Simulation summary

## WNbCN (P6̄m2, hexagonal)
PET-OMAD-S (machine-learned potential) results
enthalpy of formation: -0.43 eV/atom

## Pb2TiSnO6 (P4mm), +2.4% biaxial strain in the (110) plane
GGA-PBE results
hole eff. mass (directional harmonic avg.): 0.643 m_0